Calculated properties

According to ωB97M-V//ωB97X-D3(BJ), the gas-phase dissociative ionization e⁻ + MoMeCl3 → MoMeCl2⁺ + Cl + 2 e⁻ (remark: not checked against measurements) has a 0 K thermochemical threshold energy of 12.15 eV.

According to CCSD(T)//ωB97X-D3(BJ), the gas-phase dissociative electron attachment e⁻ + Zn(NHMe)2 → Zn(NHMe) + NHMe⁻ (remark: not checked against measurements) has a 0 K thermochemical threshold energy of 3.03 eV.

According to ωB97M-V//ωB97X-D3(BJ), the gas-phase dissociative ionization e⁻ + GeH(OMe) → GeH + OCH3⁺ (rearranged) + 2 e⁻ (remark: not checked against measurements) has a 0 K thermochemical threshold energy of 10.89 eV.

At the r²SCAN-D4//ωB97X-D3(BJ) level, the gas-phase DEA reaction InHBr2 + e⁻ → InHBr + Br⁻ (remark: not checked against measurements) shows a 0 K thermochemical threshold energy of 0.04 eV.

According to CCSD(T)//ωB97X-D3(BJ), the electron-induced dipolar dissociation of gaseous GaOI into I⁻ and GaO⁺ (remark: not checked against measurements) has a 0 K thermochemical threshold energy of 9.68 eV.

At the CCSD(T)//ωB97X-D3(BJ) level, the gas-phase DEA reaction RhOF + e⁻ → RhO⁻ + F (remark: not checked against measurements; some of this molecule's thresholds have a large triples correction; spin-contaminated) shows a 0 K thermochemical threshold energy of 2.57 eV.

At the PBE0-D3(BJ)//ωB97X-D3(BJ) level, the gas-phase ion-pair process e⁻ + WCl4(OH) → WCl4⁺ + OH⁻ + e⁻ (remark: not checked against measurements) shows a 0 K thermochemical threshold energy of 9.97 eV.

According to B2GP-PLYP-D3(BJ)//ωB97X-D3(BJ), the gas-phase dissociative ionization e⁻ + InCl(NH2)2 → In(NH2)2⁺ + Cl + 2 e⁻ (remark: not checked against measurements) has a 0 K thermochemical threshold energy of 10.66 eV.